Calculated properties

Compound & Symmetry & Case & Method & Remark & Calculated energy gap [eV] \\
\hline
ruthenium(III) iodide & P$\bar{3}$1m, no. 162 & 2D form, layer number N = 1 & HSE06+D3(BJ) & doubtful & 1.1 \\